Computed values

formula & symmetry & method & result \\
\hline
Sr$_2$ZnAl$_2$ & C2/m, no. 12 & r2SCAN meta-GGA & hyperbolic bandwidth 0.00 eV; mean interband ε″ (800–2500 nm) 30 \\
Dy$_3$Ni$_6$Ga$_2$ & Im$\bar{3}$m, no. 229 & r2SCAN meta-GGA & incompressibility 112 GPa \\
BaAu$_2$Si$_2$ & I4/mmm, no. 139 & r2SCAN meta-GGA & resistivity–mean free path product along the worst axis 14.9 ×10⁻¹⁶ Ω m² \\
Ti$_5$S$_8$ & Pm, no. 6 & r2SCAN+rVV10 & cell volume per atom 18.1 Å³ per atom \\
FeCuZn$_2$ & R$\bar{3}$m, no. 166 & r2SCAN meta-GGA & electronic DOS at the Fermi energy 0.39 per eV per atom \\
K$_4$ZnF$_6$ & R$\bar{3}$c, no. 167 & HSE06 hybrid DFT & theoretical minimum direct band gap 7.39 eV; theoretical energy gap including spin-orbit interaction 7.29 eV \\
Sr$_8$MnFe$_7$O$_{24}$ & Pm$\bar{3}$m, no. 221 & HSE06 hybrid DFT & theoretical E$_g$ 0.00 eV \\
Ti5Ru4Ag & P4/mmm & r2SCAN meta-GGA & small-sphere absorption in water over the 400–700 nm range 7.8 μm²/μm³; small-sphere absorption in water over the 700–1350 nm range 4.0 μm²/μm³ \\
GdScCCl$_2$ & P3m1, no. 156 & r2SCAN+rVV10 & m$_h$ (∥ ab) 1.6 m₀; m*$_h$,∥c 36 m₀ \\
CsRbNaBi & P6$_3$mc, no. 186 & r2SCAN+rVV10 & density-of-states mass of conduction electrons 0.13 m₀; effective conduction band density of states (300 K) 1.1e+18 per cm³; energy of the next conduction band above the lowest one 1.56 eV; m$_h$* 2.3 m₀; m$_{dh}$* 4.5 m₀; effective valence band density of states (300 K) 2.4e+20 per cm³ \\
ZrCoAl$_4$ & Pmma, no. 51 & r2SCAN meta-GGA & cell volume per atom 15.7 Å³ per atom \\
Nb$_4$Mo$_2$C$_3$As$_3$ & C2/c, no. 15 & r2SCAN meta-GGA & orbital-resolved DOS at E$_F$ for Nb 4d (eV⁻¹ per Nb atom) 0.67; orbital-resolved DOS at E$_F$ for Mo 4d (eV⁻¹ per Mo atom) 1.11; orbital-resolved DOS at E$_F$ for C 2p (eV⁻¹ per C atom) 0.085; orbital-resolved DOS at E$_F$ for As 4s (eV⁻¹ per As atom) 0.020; orbital-resolved DOS at E$_F$ for As 4p (eV⁻¹ per As atom) 0.16 \\